First-principles data

| compound | symmetry | system | functional | result |
|---|---|---|---|---|
| Nb2TaVGe2 (niobium tantalum vanadium germanide) | Immm | with the lattice vectors of Zr2TaVGe2 | PBEsol | calculated electronic band gap 0.00 eV |
| Hg2Li2SrP2 (mercury lithium strontium phosphide) | R-3m | - | rMS-RPBEl | E_f -0.39 eV atom⁻¹ |
| MgHgSn2O6 (magnesium mercury tin oxide) | R3 | - | MS1 | average electron effective mass 0.22 m_0 |
| Ti4Pd4Cu4Ga2AlIn | I-42m | - | AM05 | DOS within ~0.4 eV of E_F 0.492 states/eV per atom |
| PbPd6Bi intermetallic | Cmmm | P4/mmm ordering | MACE-MPA-0 (machine-learned potential) | atomic volume 17.7 Å^3/atom |
| Pt2ZnIn2 | P-3m1 | at 8 GPa | HSE06 | DOS within ~0.2 eV of E_F 0.236 states/eV per atom; G_Hill 59.27 GPa; Hill-averaged Young's modulus 159.3 GPa; C11 226.6 GPa; C12 138.9 GPa; C13 125.4 GPa |
| Ni3Fe4 intermetallic | I4/mmm | - | MEAM (force field) | C11 158.4 GPa; C12 186.2 GPa; C13 152.3 GPa; C33 224.5 GPa; C44 103.2 GPa |
| Rb2HgF6 (rubidium mercury fluoride) | Fm-3m | +1.6% uniaxial deformation along [001] | PET-OMat-S (machine-learned potential) | strain energy 0.232 meV per atom; σ_uniaxial (tensile > 0) 0.236 GPa |
| ScAgSi2 (scandium silver silicide) | P4/nmm | - | r2SCAN | atomic volume 16.9 Å^3/atom |
| Ti2V3N5 (titanium vanadium nitride) | P-6m2 | - | mTASK | DOS within ~0.2 eV of E_F 0.067 states/eV per atom; spin polarization near the Fermi level 29.12 %; maximum spin magnetic moment on a single atom 0.751 Bohr magnetons |
| RuCoNi2Al6 | P3m1 | - | PBEsol | atomic volume 13.9 Å^3/atom |
| BaFePtO6 (barium iron platinum oxide) | P-31c | ferromagnetic | PBEsol | atomic volume 14.1 Å^3/atom |